First-principles data

[r2SCAN+U] Mg7FeSi4O16 [P-1]: calculated minimum direct energy gap = 3.39 eV
[HSE06] Ca2Mg(PO4)2 [P21/c]: calculated minimum direct energy gap = 7.23 eV
[HSE06] orthorhombic Ga₈SiO₁₄ [Pmc2₁]: calculated minimum direct energy gap = 4.06 eV
[HSE06] orthorhombic CaGeO₃ perovskite: calculated minimum direct energy gap = 3.93 eV
[HSE06] orthorhombic ScAsTe [Pnma]: calculated minimum direct energy gap = 0.58 eV, calculated E_g (with SOC) = 0.45 eV
[r2SCAN] chalcopyrite ZnSiSb₂: calculated minimum direct energy gap = 0.95 eV
[HSE06] monoclinic PbTe₅O₁₁ [C2/c]: calculated minimum direct energy gap = 4.46 eV, density = 5.95 g/cm^3, decomposition energy ΔE_d (compound minus competing phases) = 10 meV per atom [experimental value: PbTe5O11 (monoclinic): density = 6.34 g/cm³ (calculated from X-ray cell)]
[HSE06] monoclinic Ag₂CdSnSeS₃ [Pc]: calculated minimum direct energy gap = 1.41 eV, calculated E_g (with SOC) = 1.39 eV
[HSE06] tetragonal CuHg₂InS₄ [I4̄]: calculated minimum direct energy gap = 0.69 eV
[HSE06] orthorhombic CaZnSe₂ [Pmn2₁]: calculated minimum direct energy gap = 2.56 eV, calculated E_g (with SOC) = 2.50 eV
[HSE06] cubic Cs₃InF₆ [Fm3̄m]: calculated minimum direct energy gap = 7.92 eV
[r2SCAN] trigonal Ac₂O₃ [P3̄m1]: calculated minimum direct energy gap = 4.34 eV